Calculated properties

crystal, theory, specific interfacial energy [J/m^2]
TaB2/ZnO(10-10) interface, r²SCAN, 0.17
ErAs/SiGe(001) interface, r²SCAN, 0.95
Er2Pt/α-Ga2O3(0001) interface, r²SCAN, -5.81
La2Ni3/6H-SiC(0001) interface, r²SCAN, 0.96